CdHgZn<sub>6</sub>Se<sub>8</sub> [P3m1, #156] / DFT-HSE06 / calculated electronic band gap 1.3 eV